First-principles data

Q: What does PBEsol on HSE06 geometries give for an O vacancy (charge 0; 0.4 Å into the Si from the interface; nearest its centre are Si at 1.3 Å, Si at 1.4 Å and O at 2.4 Å) in a stack of 1.5% biaxially compressed SiO₂/Si(001) (remark: atoms' shifts narrowly missed their lab check; one small model of the interface)?
A: The defect-induced Si 2p BE shift without final-state effects (mean of 2 atoms 4.1 Å from the defect center) is -0.03 eV.